MACE-MPA-0 (machine-learned potential) run on ordered Mg0.5Zn0.375Cd0.125Se (No. 5), +1.5% uniaxial strain along [001] finished: atomic volume = 26.3 Å3/atom